compound; space group; theory; product of shear modulus and interatomic spacing divided by the surface energy in the random phase approximation
Cu2NiSi; P2_1/m; derived from r2SCAN, and from the RPA on the lowest face (on RPBE's orbitals, with r2SCAN's relaxation); 7.6